First-principles data

stannite-type Cu2ZnSiTe4 / PBEsol+U / theoretical largest E_g near the Fermi energy: 0.399 eV / theoretical energy of the lowest unoccupied state relative to the highest occupied state: 0.399 eV [measured: band gap 1.47 eV (tetragonal)]
Ge2 In1 La6 [P-62m, hexagonal] / GGA-PBEsol / E_f: -0.56 eV/atom
Ag3SbF12 [P-1], Cl substituting for F (site 2 of 6), 1 in 24 / r2SCAN+rVV10 / theoretical largest E_g near the Fermi energy: 1.933 eV / theoretical energy of the lowest unoccupied state relative to the highest occupied state: 0.132 eV
L12 Ni3Ge [Pm-3m], (111) surface, 6.1 Å film / SevenNet-l3i5 (machine-learned potential) / surface energy σ: 1.48 J/m2
PtZn4Ag4 [Cm] / r2SCAN+D3(BJ)+SOC (remark: doubtful: the cells may differ in a second way, such as a distortion that only some of them made, so their differences needn't come from the stated change) / DOS within ~0.4 eV of E_F: 0.270 states/eV per atom
Ca2 Ir1 Si1 [R3m, rhombohedral], neutral Ir-site vacancy (V_Ir), 28-atom cell, from the pure elements / GGA-PBEsol / formation energy E_f: 2.18 eV
Al2 Ga1 In1 O6 [R3m, rhombohedral] / RS-DDH / theoretical largest E_g near the Fermi energy: 5.056 eV / theoretical energy of the lowest unoccupied state relative to the highest occupied state: 5.056 eV
Ag5 Zr1 [C2/m, monoclinic], substitutional Au impurity at the Ag site (Au_Ag) (next to 12 Ag), 1 in 30 / GGA-PBEsol / DOS within ~0.4 eV of E_F: 0.439 states/eV per atom
Mg8 Si1 Sn3 [Pm-3m, cubic] / LDA / bulk modulus K: 49 GPa
Co1 Ni1 [P2/m, monoclinic] / r2SCAN+rVV10 / total magnetic moment per atom: 1.28 μB per atom [measured: Co1 Ni1 (Fm-3m): saturation moment per atom 1.2 μB (extrapolated to 0 K and infinite field, magnetic induction)]
Ac1 La1 S4, (010)-oriented film, about 8 Å thick (on the ordered crystal's own axes), with Lu for the outermost Ac / SOGGA / electron affinity (EA): 3.47 eV
Ba3Cu2O5 [Immm], (010) surface, 6.1 Å film / BEEF-vdW / VBM depth below vacuum: 3.54 eV
Sr2NiGe2 [C2/m], (010) surface, 8.6 Å film / SG4 (remark: doubtful: it includes the strain energy of another functional's geometry) / surface energy σ: 0.94 J/m2
Ag2 Ga1 Sr2 [C2/c, monoclinic], (010) slab, 12.1 Å film / r2SCAN+rVV10 / theoretical E_g: 0.00 eV
C1 Ga1 Ti2 [R3m, rhombohedral], (11-20) slab, 7.6 Å film / r²SCAN / surface energy σ: 2.44 J/m2
Cu1 Mg1 P1 [P6_3mc, hexagonal], (11-20) slab, 7.9 Å film / LDA / theoretical minimum direct band gap: 0.787 eV
Al5 In1 N5 P1 [Cm, monoclinic], neutral Li interstitial (Li_i), 36-atom cell, from the pure elements / r²SCAN / formation energy E_f: 1.49 eV
MAX-phase Ti2GaN / HSE (remark: doubtful: it includes the strain energy of another functional's geometry) / E_f: -1.31 eV/atom
Pd6 Sb4 Sr1 [P-6m2, hexagonal], substitutional Eu impurity at the Sr site (Eu_Sr), 1 in 6 / GGA-PBEsol / DOS within ~0.4 eV of E_F: 0.521 states/eV per atom / spin polarization around the Fermi energy: 12.96 % / total magnetic moment per cell: 6.922 μ_B / largest on-site spin moment: 6.785 μ_B
As1 Ga3 In4 P6 [Cm, monoclinic], neutral In-site vacancy (V_In) (site 2 of 4), 42-atom cell / HSE (remark: doubtful) / total magnetic moment per cell: 0.500 μ_B / largest on-site spin moment: 0.372 μ_B
Ag1 Ni1 Pt4 [P4/mmm, tetragonal] / BEEF-vdW / total magnetic moment per atom: 0.26 μB per atom
Ge1 Hf1 Ti1 [Fmmm, orthorhombic] / PBEsol+DMFT / largest long-lived d-shell local moment in the paramagnetic state: 0.310 μ_B / maximum instantaneous local moment of a d shell: 1.662 μ_B / mass enhancement m*/m: 1.257
As1 La4 N3 [Pm-3m, cubic] / MACE-MPA-0 (machine-learned potential) / VRH shear modulus G: 55.86 GPa / E_Hill: 140.4 GPa / highest zone-center phonon frequency of the computed cell: 257.5 cm^-1 / Voigt-Reuss-Hill Poisson ratio ν_VRH: 0.256 / polycrystalline longitudinal sound velocity: 5.129 km/s / shear sound speed (polycrystalline): 2.936 km/s
Er1 Ge1 Ti1, (001)-oriented film, about 8 Å thick, with Y for the outermost Er / GGA-PBEsol / workfunction: 2.83 eV
SrMgGa4 [P-6m2], (11-20) surface, 4.4 Å film / vdW-DF3-opt2 (remark: doubtful: it includes the strain energy of another functional's geometry) / surface energy σ: 0.80 J/m2
ScAuZnIn [F-43m] / optB88-vdW (remark: doubtful: it includes the strain energy of another functional's geometry) / E_f: -0.47 eV/atom
K1 P1 Zn1 [P-6m2, hexagonal], (11-20) slab, 12.1 Å film / PET-OMat-S (machine-learned potential) / surface energy σ: 0.46 J/m2
Sc8 Se1 [P-62m, hexagonal], neutral Sc-site vacancy (V_Sc) (13-fold site), 27-atom cell / r²SCAN / average outward relaxation of the first-neighbor shell around the defect: -0.011 Å / greatest distance moved by any host atom: 0.198 Å
Au1 Cu2 Zn1 [Pmmm, orthorhombic] / HSE / DOS within ~0.4 eV of E_F: 0.233 states/eV per atom
LaCuO3 [Pbcm], (100) surface, 8.0 Å film / r²SCAN / VBM depth below vacuum: 5.09 eV
Bi1 Ca2 Mg1 Sb1 [Cmc2_1, orthorhombic], (100) slab, 9.4 Å film / GGA-PBEsol / surface energy σ: 0.83 J/m2
Ga1 In1 Mo2 O8 [Imm2, orthorhombic] / GGA-PBEsol / E_f: -1.85 eV/atom